Simulation summary

We ran one-shot HSE06 on r2SCAN+rVV10 orbitals and geometries on an isolated slab with 4 metal-atom layers built from bulk P21/c HfO₂ in the (110) orientation (clean surface) (remark: not checked against measurements; the k-mesh can miss a band edge) and found that its average bulk-based EA of the two surfaces is 1.23 eV.